First-principles data

the gas-phase dissociative ionization e⁻ + CS2 → CS⁺ + S + 2 e⁻; CCSD(T)//ωB97X-D3(BJ) (remark: not checked against measurements); thermochemical threshold energy at 0 K: 15.78 eV
gas-phase dissociative ionization e⁻ + Cu(nacnac)(PH3) → Cu(nacnac) + PH3⁺ + 2 e⁻, nacnac: N,N'-dimethyl-2,4-pentanediiminato; PBE0-D3(BJ)//ωB97X-D3(BJ) (remark: not checked against measurements); thermochemical threshold energy at 0 K: 10.87 eV
gas-phase dissociative ionization e⁻ + BH(OtBu) → B(OtBu)⁺ (as loosely held pieces) + H + 2 e⁻; PBE0-D3(BJ)//ωB97X-D3(BJ) (remark: not checked against measurements); thermochemical threshold energy at 0 K: 10.49 eV
ionizing collision of an electron with a free ZrF$_4$(C$_2$H$_4$) molecule producing ZrF$_3$(C$_2$H$_4$) + F⁺ + 2e; PBE0-D3(BJ)//ωB97X-D3(BJ) (remark: not checked against measurements); thermochemical threshold energy at 0 K: 23.14 eV